Formula & System & Method & Remark & Result \\
\hline
non-crystalline Ga2O3 & metal with a share of the trapped electrons at interstitial H (charge -1; with two electrons trapped on metals) & HSE06 ΔSCF on r2SCAN geometries & not checked against measurements; a learned potential made the glass; some sites may ionize in a larger cell; most sites include a lasting rearrangement of the glass & scatter (1σ) of the core-level Ga 2p binding-energy shift (over 60 sites where that is Ga) 0.36 eV \\
a-In-Ga-O (cation ratio In:Ga = 3:1) & metal atom (of those within 4 Å) whose 1s level changes most at an O vacancy (charge +2) & LAK ΔSCF on r2SCAN geometries & not checked against measurements; a learned potential made the glass; some sites aren't minima in HSE06; some sites include a lasting rearrangement of the glass & scatter (1σ) of the core-level Ga 2p binding-energy shift (over 8 sites where that is Ga) 0.36 eV; scatter (1σ) of the core-level In 3d binding-energy shift (over 27 sites where that is In) 0.26 eV \\